First-principles data

Calculations on wurtzite AlN with Ca on 16.7% of the cation sites and Si on 16.7% of the cation sites ((0001) film at -3% biaxial strain, one quasi-random Al32Ca8Si8N48 cell) with r2SCAN+rVV10 (remark: not checked against measurements) yield a c-axis longitudinal acoustic velocity with piezoelectric stiffening of 10.18 km/s.
Calculations on Zr_B in zinc-blende BAs (charge +1, Zr relaxed off the site, no free-carrier scattering, 1e20 defects/cm³) with PBEsol (partly with r2SCAN force constants) + T-matrix and Boltzmann transport (remark: the same calculation in r2SCAN missed its lab check on dopants that give free carriers; from a small supercell, whose images affect the defect strongly) yield an average phonon-defect scattering rate at 1.5 THz of 1.4 ns⁻¹, an average phonon-defect scattering rate at 2 THz of 5.7 ns⁻¹, an average phonon-defect scattering rate at 3 THz of 180 ns⁻¹, an average phonon-defect scattering rate at 4 THz of 150 ns⁻¹, an average phonon-defect scattering rate at 6 THz of 88 ns⁻¹ and an average phonon-defect scattering rate at 8 THz of 94 ns⁻¹.
With r2SCAN+rVV10, we obtain for the antipolar Pbca polymorph of ZrO2 containing 6.25% gallium in its cation sublattice and 3.12% fluorine in its anion sublattice (stress-free, one quasi-random Zr30Ga2O62F2 cell) an effective number of nearest neighbors of F of 2.4 and an average length of bonds to F of 2.185 Å.
With r2SCAN, we obtain for W_Ga in gallium phosphide (GaP) (charge -1) an off-centre shift of tungsten relative to the lattice site of 0.00 Å.
Calculations on a surface O atom (bonded to 3 Mo, and to Ti of the adsorbate; 0.1 Å above the adsorbate-free surface's top heavy atom) beside reacted TiCl4 (split into Cl2Ti (on Mo and O) and 2 × Cl (on Mo)) on Mo(110), with half a layer of O in threefold hollows (2×1) (coverage 0.89 per nm²) with r2SCAN on r2SCAN+rVV10 geometries (remark: other products may be lower) yield a Q_Bader of O (ground state) of -1.17 e and an atoms-in-molecules (AIM) charge on O with the core vacancy present and its charge counted of -0.79 e.
With r2SCAN, we obtain for a Ga atom (bonded to 4 O; to 5 O without the defect; 2.81 Å from the defect) at interstitial H (charge +1; as a hydroxyl; nearest metals In at 2.6 Å, In at 2.6 Å, In at 2.7 Å, Ga at 2.8 Å and Ga at 2.9 Å) in a-InGaZnO (In:Ga:Zn = 3:1:2) (remark: such values missed their lab check; a learned potential made the glass) a ⁷¹Ga quadrupolar coupling constant C_Q of 20.8 MHz and an EFG asymmetry parameter η of 0.31.
Calculations on an O atom (bonded to 2 In and 1 Ga at 1.93 to 2.18 Å) in amorphous In-Ga oxide (In:Ga = 3:1) (defect-free, quenched sample 4) with r2SCAN (remark: such values missed their lab check; a learned potential made the glass) yield a ¹⁷O NMR quadrupolar coupling parameter C_Q of 3.66 MHz and an EFG asymmetry parameter η of 0.34.
With DLPNO-CCSD(T)/CBS//B3LYP-D4 plus ωB97M-V/SMD solvation with no outer waters and a literature proton hydration energy, we obtain for B(OH)3(aq) + H2O = B(OH)4⁻ + H⁺ (remark: the same calculation in ωB97M-V/SMD missed its lab check; the method's mean absolute error on like measurements is 4.4 log units) an acid dissociation constant (pKa) at 25 °C of 15.1.
With r2SCAN + SOC + Boltzmann transport, we obtain for strontium copper silicide (SrCu2Si2) [I4/mmm] (remark: the same calculation in r2SCAN missed its lab check) an a-axis phonon-limited resistivity at 373 K of 15.2 micro-ohm cm, a ρph along the c axis at 373 K of 10.1 micro-ohm cm and a direction-averaged phonon-limited resistivity at 373 K of 13.0 micro-ohm cm.
Calculations on titanium-doped ZrO2 in the polar Pca2_1 phase, Ti on 6.25% of cation sites ((001) film at -2% biaxial strain, one quasi-random Zr30Ti2O64 cell, single domain, axis 1 the long one and 3 along the polarization as counted from fluorite) with PBEsol (remark: not checked against measurements) yield a piezoelectric tensor component e33 of -0.91 C m⁻², a piezoelectric tensor component e31 of -1.09 C m⁻², a piezoelectric tensor component e32 of -2.06 C m⁻², a piezoelectric tensor component e15 of -0.13 C m⁻² and a piezoelectric tensor component e24 of 0.96 C m⁻².
Calculations on an isolated system of one neutral titanium atom and one neutral manganese atom (lowest electronic state found, the interaction energy over the bare nuclei's repulsion) with scalar-relativistic r2SCAN (remark: not checked against measurements; r2SCAN's free Ti atom has a configuration that isn't the lowest in CCSD(T)) yield a screening function φ(1.4 Å) of 0.000334, a screening function φ(1.5 Å) of 3.88e-05, a screening function φ(1.6 Å) of -0.000160 and a screening function φ(1.8 Å) of -0.000304.
Calculations on a Ga atom (bonded to 4 O; 2.25 Å from the defect) at interstitial H (charge -1; as H on metal; nearest metals Ga at 1.6 Å, Ga at 2.3 Å, Zn at 2.6 Å, Zn at 3.1 Å and Zn at 3.3 Å) in a-InGaZnO (In:Ga:Zn = 1:3:6) with HSE06 on r2SCAN geometries (remark: such values missed their lab check; a learned potential made the glass; usually not the lowest form at this charge) yield a ⁷¹Ga quadrupolar coupling constant C_Q of -22.4 MHz.
Calculations on P_O in bixbyite Dy2O3 with r2SCAN with HSE06 band edges (remark: an unsure finite-size correction; the host's gap may be too narrow; this method missed its lab check; 4f levels left out) yield a (+5/+1) charge transition level above the VBM of 2.38 eV and a (+5/+1) charge transition level below the CBM of 3.07 eV.
With RPBE ΔSCF on r2SCAN+rVV10 geometries, we obtain for a Mo atom (in Cl3Mo; bonded to 3 Cl, and to 4 Si and 3 Co of the surface) of reacted MoCl5 (split into Cl3Mo (on Co and Si), Cl (on Co and Si) and Cl (on Si)) on pristine CoSi2(111) terminated by a complete Si–Co–Si triple layer (coverage 0.91 per nm²) (remark: not checked against measurements; other products may be lower; less sure for a transition metal in a compound) a Mo 3d5/2 core-level shift vs. Mo bonded to 6 C in gaseous molybdenum hexacarbonyl (adsorbate-free surface work function added) of -2.16 eV.
Calculations on amorphous Si2N2O with one added Co atom (charge +2, mean over cells' lowest sites) with r2SCAN (remark: a learned potential made the glass; the guest binds to a flaw of the glass in some cells) yield a Bader partial charge of cobalt of 1.26 e and a total magnetic moment of 3 μ_B.
With r2SCAN, we obtain for N on O's site in amorphous In-Ga oxide (In:Ga = 1:5) (at an O site originally bonded to Ga at 1.83 Å, Ga at 1.85 Å, In at 2.13 Å, Fermi level at the conduction band minimum, against ½N2 and ½O2) (remark: a learned potential made the glass; not checked against measurements, and a related check on crystals missed; a single hole may be bound too weakly; one site in one model) an E_form, charge state 0 of 4.55 eV.